{"compound": "clean MgO(100)", "system": "surface Mg atom (bonded to 5 O, and to F of the adsorbate; 0.1 Å above the adsorbate-free surface's top heavy atom) beside reacted NF3 (split into FN (on Mg and O) and 2 × F (on Mg)), coverage 0.71 per nm²", "method": "HSE06 ΔSCF on r2SCAN+rVV10 geometries", "remark": "its lab check passed, but had no case like this; other products may be lower", "EB(Mg 2p3/2) − EB(substrate Mg 2p3/2) [eV]": 1.08}